Computed values

r²SCAN+rVV10 run on stannite-type CdCu₂SnTe₄ finished: magnetic moment = 0.00 μB/atom
r²SCAN+rVV10 run on NZnZr₃ (#63) finished: magnetic moment = 0.00 μB/atom
r²SCAN run on CaGeO₈P₂ (#15) finished: magnetic moment = 0.00 μB/atom
r²SCAN+rVV10 run on Bi₃Pt₂Sn (#4) finished: magnetic moment = 0.00 μB/atom